[HSE06+D3] K2P3 (space group Fmmm, no. 69): magnetization M = 0.0 Bohr magnetons per atom
[r²SCAN] HfPtSi (space group Pnma, no. 62): shear modulus = 111 GPa, tensile modulus = 281 GPa
[r²SCAN] (0001)-oriented Ti6Ga2O surface (space group P-3m1, no. 164): surface formation energy = 1.9 J/m²
[r2SCAN+rVV10] MoTeSe (space group P-3m1): interlayer slip barrier per unit area = 2.03 meV/Å^2, energy barrier for interlayer sliding at the more resistant gap if two exist = 4.09 meV/Å^2
[r2SCAN+rVV10] IrW7Se16 (space group Amm2): magnetization M = 0.0 Bohr magnetons per atom
[RPBE] (001)-oriented Cd2PbAs4 surface (space group Pnma, no. 62) (remark: relaxed again to a volume 9% larger than its try's): Ead of O using RPBE = 1.09 eV, CO adsorption energy using the revised PBE functional of Hammer, Hansen and Nørskov = -0.03 eV, RPBE adsorption energy difference ΔE_O − ΔE_CO = 1.12 eV
[PBEsol] (111)-oriented Y2Ni2In surface (space group Cmmm, no. 65), non-spin-polarized: work function Φ = 3.6 eV
[r²SCAN] (100)-oriented pyrochlore bismuth pyrostannate surface: surface formation energy = 1.2 J/m²
[HSE06] ordered Sb2Se2.25S0.75 (space group P-1, no. 2): theoretical Eg^dir = 1.57 eV, theoretical band gap including spin-orbit coupling = 1.42 eV
[r²SCAN] Tb2Cu3Ga5 (space group P-4m2) (remark: 4f levels left out): theoretical band gap = 0.0 eV
[HSE06] strontium titanium oxide (space group R-3, no. 148): theoretical Eg^dir = 5.42 eV, theoretical band gap including spin-orbit coupling = 5.40 eV; vs experiment: SrTiO3 (cubic perovskite, Pm-3m): smallest direct gap 3.75 eV; SrTiO3 (perovskite): band gap 3.2 eV (n-type anode, band-gap light photon energy)
[r²SCAN] SrRh2Al3 (space group P6/mmm, no. 191): shear modulus = 49 GPa, tensile modulus = 129 GPa
[r²SCAN] Ti5Al2CN2 (space group R3m, no. 160): magnetization M = 0.0 Bohr magnetons per atom
[r²SCAN] Ho4Ni10Al21 (space group C2/m), interstitial H (remark: 4f moments left out): binding energy of an extra hydrogen atom to the host lattice = 0.03 eV, volume change on inserting one H atom = 2.0 Å3, change in total magnetization of the cell upon insertion of one H atom = 0.00 Bohr magnetons
[r2SCAN+rVV10] rhombohedral barium titanium oxide: vertical energy gap from the conduction band edge to the next band up = 0.00 eV, minimum splitting between the top two valence bands near the VBM = 0.02 eV, lowest hole effective mass in any crystal direction = 1.98 mₑ, mh* along the heaviest direction = 2.05 mₑ, energy separation between the VBM and the opposite-spin valence band edge = 0.00 eV, separation ΔE between the top valence band and the next lower band at the hole band edge = 0.02 eV
[r²SCAN] (010)-oriented Rh5Al2As surface (space group Pbam, no. 55): work function Φ = 4.6 eV
[r2SCAN+rVV10] ordered Bi2Hg0.25Cd1.75Se5 (space group P3m1, no. 156), non-spin-polarized: theoretical band gap = 0.5 eV
[r²SCAN] monoclinic SrBiO3: static dielectric constant = 31
[DD-RSH-CAM with spin-orbit coupling] ZnGaAsS (space group Pmn21, no. 31): theoretical difference between the lowest direct and fundamental band gaps (E_dir − Eg) in DD-RSH-CAM = 0.03 eV
[r²SCAN] PbOs2O6 (space group P-31m, no. 162): formation energy per atom = -1.2 eV per atom
[r²SCAN] Rh7Sn (space group Fm-3m, no. 225): root-mean-square Fermi speed ⟨v_F²⟩^(1/2) = 5.04 10⁵ m/s, plasma frequency along the a axis = 6.71 eV, ωp,b = 6.71 eV, c-axis plasma frequency = 6.71 eV
[r2SCAN, from the Fermi surface] Fe3Ir13 (space group Im-3m, no. 229): mean free-carrier plasma frequency ωpl = 4.54 eV
[r²SCAN] (012)-oriented orthorhombic nickel monosilicide surface (space group Pnma, no. 62), non-spin-polarized: surface formation energy = 1.8 J/m²
[r²SCAN] Na2CuP (space group Cmcm, no. 63): theoretical Eg^dir = 1.01 eV